Computed values

the gas-phase reaction SiH3(NEt2) → SiH4 + EtN=CHMe was studied in r2SCAN-D4//PBE0-D3(BJ) (remark: not checked against measurements), where its ΔH_298K for the reaction equals 109.5 kJ mol⁻¹.
Within r2SCAN+rVV10, HfCl4 adsorbed on a full inhibitor layer of thiophene (bound by thiophene → C4H4S*; 2.5 per nm²) on clean Ru(0001) (cell footprint 1.57 nm²) (remark: not checked against measurements) is found to have a molecular adsorption energy (negative if bound) of -1.11 eV.
Within DD-RSH-CAM, interstitial Co in zincblende GeSi (space group #216) (remark: a lower state may be missing; a further charge may be stable; this method missed its lab check) is found to have a highest stable charge q of 1 e and a lowest value of q among the stable charge states of 0.00 e.
Mn on La's site in hexagonal La2O3 (space group P-3m1) (in its lowest form at each charge) was studied in r2SCAN meta-GGA (remark: the supercell may bias an open shell's anisotropy; not checked against measurements), where its formation energy sensitivity to equibiaxial tensile strain in the (001) plane for the defect with charge 0, ∂E_form/∂ε equals -9 meV/%, its lowest slope of formation energy vs. tensile strain among defect orientations, uniaxial stress along [100], charge 0 equals -39 meV/% and its strain sensitivity of the defect formation energy under [100] uniaxial tensile stress, signed maximum over orientations (q = 0) equals 19 meV/%.
Within HSE06 ΔSCF on r2SCAN geometries, interstitial H complexed with interstitial H in cubic BN (space group #216) (charge 0, atom: B with 4 N at 1.54 to 1.61 Å, 1.6 Å from the defect) (remark: such values missed their lab check, which had only other elements) is found to have a binding-energy shift of the B 1s photoemission peak from its position in the defect-free material of 0.28 eV.
the reaction Al(C2H5)2(Cp)* → Al(C2H5)2* + (Cp)* on Al-terminated Al3Ta(110) was studied in optB88-vdW//rev-vdW-DF2 (remark: the same calculation in rev-vdW-DF2 missed its lab check), where its ETS − EIS, with the adsorbed reactant as initial state equals 0.17 eV and its ETS relative to the gas-phase reactant equals -0.82 eV.
A Zn atom (bonded to 3 O at 1.88 to 1.99 Å) in amorphous Ga-Zn oxide (Ga:Zn = 1:1) (defect-free, quenched sample 2) was studied in LAK on r2SCAN geometries (remark: such values missed their lab check; a learned potential made the glass), where its ⁶⁷Zn quadrupolar coupling constant C_Q equals 44.6 MHz.
one adsorbed Mo atom at a step along the close-packed direction of Mo(110) with an alternating Mo–Mg edge was studied in RPBE (remark: the same calculation in r2SCAN+rVV10 missed its lab check on metal adatoms; the adatom is metastable, as it's lower once it enters or rearranges the surface; the added element's arrangement is assumed), where its adsorption energy at the base of the step, with respect to an isolated atom (negative means binding) equals -5.246 eV.
an isolated slab of 4 cation layers cleaved from bulk rutile TiO2 (P42/mnm) along the (101) plane (before adsorption) was studied in LDA on r2SCAN+rVV10 geometries (remark: not checked against measurements), where its specific surface energy (mean of both faces) equals 1.34 J/m2 and its vacuum-level difference ΔE_vac between the two sides (absolute value) equals 0.00 eV.
Within PBEsol on r2SCAN geometries, an K atom inserted into amorphous Ru50Ta50 (largest-void insertion with ionic relaxation, mean of the per-site values) (remark: the same calculation in r2SCAN missed its lab check; a learned potential made the glass; single hops understate the barrier to diffusion) is found to have a smallest single-jump activation barrier of 1.26 eV.
Within r2SCAN ΔSCF, an O atom (of a hydroxyl; neighbours Zn at 2.04 Å (which has 4 O), Zn at 2.06 Å (3 O), Zn at 2.10 Å (5 O); H at 0.970 Å; 0.97 Å from the defect) at interstitial H (charge -1; as a hydroxyl; nearest metals Zn at 2.5 Å, Zn at 2.5 Å, Zn at 2.6 Å, Zn at 2.6 Å and In at 2.7 Å) in amorphous oxide of In and Zn in the atomic ratio 1:2 (remark: a learned potential made the glass; it may ionize in a larger cell; metals trap two of the electrons, and in HSE06 such forms are almost never as stable as charge +1; without the cell's charged background, about 0.2 eV higher per unit of positive charge) is found to have an O 1s core-level shift (CLS) from the mean O binding energy in the pristine film of 1.44 eV.
Within ωB97X-D3(BJ), gaseous InF3(thf)⁺ (doublet, rearranged, cation of: trifluoro(tetrahydrofuran)indium) is found to have a shortest In–F interatomic distance of 1.899 Å and an In–O interatomic distance of 2.113 Å.
Within HSE06 (partly with r2SCAN force constants) + T-matrix and Boltzmann transport, Se on N's site in beta-Si3N4 (space group P63/m) (2c (on the threefold axis) N site, charge +1, no free-carrier scattering, 1e20 defects/cm³) (remark: the same calculation in r2SCAN missed its lab check on dopants that give free carriers; the defect's scattering is probably a little low; this method makes the pure crystal's conductivity far too high) is found to have a mean phonon-defect scattering rate at 2 THz (force-constant perturbation only) of 0.22 ns⁻¹, a mean phonon-defect scattering rate at 3 THz (force-constant perturbation only) of 2.5 ns⁻¹, a mean phonon-defect scattering rate at 4 THz (force-constant perturbation only) of 5.1 ns⁻¹, a mean phonon-defect scattering rate at 6 THz (force-constant perturbation only) of 130 ns⁻¹, a mean phonon-defect scattering rate at 8 THz (force-constant perturbation only) of 120 ns⁻¹ and a mean phonon-defect scattering rate at 12 THz (force-constant perturbation only) of 92 ns⁻¹.
Within BEEF-vdW on rev-vdW-DF2 geometries, an ordered monolayer of the carboxylic acid C13H10O2 (R-COOH → RCOO* + ½ H2, R = biphenyl-4-yl) on clean W(110) (Γ = 3.54 molecules nm⁻², 1/cell) (remark: this kind of calculation missed its lab check; such changes were mostly too negative; a carboxylate has bent over, and binds through its carbon too) is found to have a work-function modification Δϕ due to the coating of -0.91 eV.
the elementary step CH3CHCHC(CH3)O* → CH3CCHC(CH3)O* + H* at the Co/Si-terminated (100) surface of CoSi was studied in rev-vdW-DF2 (remark: not checked against measurements), where its energy change of the surface reaction, each species adsorbed on its own equals 0.57 eV.
dissociative electron attachment to gas-phase SFBr yielding Br⁻ and SF was studied in B2GP-PLYP-D3(BJ)//ωB97X-D3(BJ) (remark: not checked against measurements), where its thermochemical threshold at 0 K equals -1.04 eV.
a shorted capacitor of wurtzite Al0.67Sc0.33N (0001) between Pt(111) electrodes (8 cation planes thick, ordered alloy with zigzag chains of the rarer cation, fcc Pt strained to fit the film, single domain, with 1 N added for each outermost cation at its top interface, polarized away from the top interface) was studied in TASK on r2SCAN+rVV10 geometries (remark: not checked against measurements; an interface reacted), where its change in electron barrier height at the top interface relative to the stoichiometric interface equals 0.43 eV.
Within harmonic transition-state theory on rev-vdW-DF2, the reaction Al(Me-amd)* → Al* + Me-amd* on Al/Sc-terminated Al3Sc(111) (Me-amd: N,N'-dimethylacetamidinate) (remark: this method missed its lab check on barriers) is found to have a log10(kf/s⁻¹) at 200 °C of 8.1, a log10(kf/s⁻¹) at 300 °C of 8.9, a log10(kf/s⁻¹) at 400 °C of 9.4 and a common logarithm of the rate constant of the back reaction in s⁻¹ per site, at 300 °C and unit coverages of 8.0.
An In atom (bonded to 6 O at 2.12 to 2.32 Å) in amorphous In-Ga-Zn oxide (In:Ga:Zn = 5:1:6) (defect-free, quenched sample 3) was studied in LAK on r2SCAN geometries (remark: such values missed their lab check, which had only other elements; a learned potential made the glass), where its ¹¹⁵In quadrupolar coupling constant C_Q equals 182 MHz.
wz-Al0.67Sc0.33N:Mg,Ti with 2.08% Mg and 2.08% Ti as percentages of all cation sites (fully relaxed, single Al30Sc16TiMgN48 SQS) was studied in r2SCAN+rVV10 (remark: not checked against measurements), where its lattice constant a equals 3.274 Å and its c-axis lattice constant equals 4.987 Å.
Within r2SCAN+rVV10, the reaction Ru(tmm)(CO)3 → Ru(tmm)(CO)2* + CO (Ru(tmm)(CO)3 = tricarbonyl(trimethylenemethane)ruthenium) at a full inhibitor layer of bis(dimethylamino)dimethylsilane (bound by SiMe2(NMe2)2 + H* → SiC4H12N* + C2H7N; 1.8 per nm²), less one molecule per cell, on amorphous Al2O3 with 7.2 OH per 100 Å² of surface (cell footprint 1.11 nm²) (remark: an unconfirmed saddle; one patch of a glass that a learned potential made; the slab has a lower form) is found to have a Bader charge on the reacting O atom in the transition state of -1.41 e, a Bader charge on the reacting Ru atom in the transition state of 0.90 e and a Bader charge on the reacting C atom in the transition state of 1.07 e.
Within rev-vdW-DF2, SiCl3F adsorbed on Si-terminated C49-TiSi2(021) (axes a < c < b) is found to have an internal F-Si bond length of the adsorbate of 1.59 Å and an internal Si-Cl bond length of the adsorbate of 2.03 Å.
the reactant adduct of the vapor-phase abstraction step Pt(CH3)2(CO)2 + H → Pt(CH2)(CH3)(CO)2 + H2 (doublet state) was studied in PBE0-D3(BJ)//ωB97X-D3(BJ) (remark: not checked against measurements), where its ΔH(298 K) relative to separated reactants equals 0.1 kJ mol⁻¹.
Within r2SCAN+rVV10, a wurtzite Al0.67Sc0.33N(0001) film sandwiched between Al-terminated RuAl(001) electrodes under short-circuit conditions (monodomain layer 8 cation planes thick, lower-fraction cation ordered into zigzag chains, abrupt junctions, RuAl (CsCl prototype) strained to be commensurate with the layer) (remark: the same calculation in HSE06 missed its lab check; the electrode is strained by up to 5.5%) is found to have an n-type SBH (polarization away from the interface) of 0.78 eV, an electron Schottky barrier height with polarization pointing toward the interface of 0.82 eV, a φBp at the interface where P points from the electrode into the film of 2.53 eV and a hole injection barrier at the electrode to which the polarization points of 2.49 eV.
1/6[11-2](111) slip in cubic InP (indium phosphide) (space group #216) (slip between the narrowly spaced planes (glide set), 2×10²⁰ conduction electrons per cubic centimetre) was studied in r2SCAN meta-GGA, where its modulus of the Burgers vector for this slip equals 2.412 Å.
Within r2SCAN on r2SCAN+rVV10 geometries, an N atom (in C10H31N5Ta; bonded to 2 C and Ta; one of 4 alike) of reacted Ta(NMe2)5 (turned into C10H31N5Ta (with H from the slab, on Hf and O)) on hydroxylated monoclinic HfO2(-111) surface (2.3 terminal OH/nm², 2.3 bridging OH/nm²) (adsorbed at an areal density of 0.76/nm²) (remark: other products may be lower) is found to have an initial-state Bader charge of N (no core hole) of -1.23 e, a Bader charge on N in the core-hole state, including the charge of the hole of -1.18 e, a Bader electrons gained by the adsorbate upon core-hole creation (overestimates the charge transfer) of 0.14 and a full span of initial-state N 1s XPS shifts within the set of like atoms (highest − lowest) of 0.34 eV.
one Cu atom adsorbed on Si(111) with each topmost Si atom capped by a single Cl was studied in transition-state theory on r2SCAN+rVV10 (remark: this method missed its lab check on barriers; may depend on the cell and k-mesh; only a scale, as the barrier is under 3 kT), where its surface-diffusion hop rate per path, lowest-barrier direction, 25 °C equals 1.2e+11 s⁻¹, its surface-diffusion hop rate per path, lowest-barrier direction, 100 °C equals 2.1e+11 s⁻¹, its surface-diffusion hop rate per path, lowest-barrier direction, 250 °C equals 3.9e+11 s⁻¹ and its surface-diffusion hop rate per path, lowest-barrier direction, 400 °C equals 5.4e+11 s⁻¹.
Within optB86b-vdW, a 5-layer stack of MoS2 in AbA CaC BcB CbC BaB stacking (site letters run upward through the stack, cations lowercase and anions uppercase) (remark: not checked against measurements) is found to have a fixed lattice constant (a = a_monolayer) of 3.161 Å, an interlayer binding energy per unit area per interface of 25.25 meV Å⁻², a change in electrostatic potential from the bottom vacuum to the top vacuum of 59.5 mV and an out-of-plane 2D polarization (positive upward) of 0.527 pC/m.
Within HSE06 on r2SCAN+rVV10 geometries, the polar Pca2₁ phase of Hf0.5Zr0.5O2 with 3.12 cat.% Mg and compensating vacancies on 1.56% of O sites (Zr16Hf15MgO63 SQS supercell, one configuration, matched to the polar phase's (001) plane at -3% biaxial strain, own lowest-energy orientation) (remark: not checked against measurements) is found to have a calculated energy gap (counting any defect levels) of 5.30 eV.
the gas-phase dissociation CH3CF3 → CF3CH2 + H (parent molecule: 1,1,1-trifluoroethane) was studied in B2GP-PLYP-D3(BJ)//ωB97X-D3(BJ) (remark: not checked against measurements), where its bond dissociation energy (BDE) at 0 K equals 4.41 eV.
Within PBEsol on r2SCAN+rVV10 geometries, a free-standing (111) slab of polar orthorhombic (Pca21) Hf0.5Zr0.5O2 with 5 cation layers (alternating hafnium and zirconium planes, polar direction c, 1 by 2 cell of area 91 Å² in which the positive face gains 1 OH⁻ and the negative face gains 1 H⁺) (remark: not checked against measurements; includes the effect of the field from its faces' net charge) is found to have a surface excess energy per unit area relative to the parent crystal and gaseous H2O at 0 K, averaged over both sides of 1.130 J/m2, a ΔE vs. bulk m-phase (P21/c) and free H2O at 0 K of 375.4 meV per cation and a reaction energy ΔE per +/− charge pair deposited on the surfaces of the adsorbate-free slab, with H2O as reactant (negative if downhill) of -2.493 eV.
Interstitial W in wurtzite GaN (space group #186) (μ_tot(q = +1) = 1 μB, μ_tot(q = 0) = 0 μB) was studied in r2SCAN meta-GGA (remark: the same atoms are lower as another defect; this method missed its lab check), where its E(+1/0) - E_VBM equals 2.24 eV and its E_CBM - E(+1/0) equals 0.12 eV.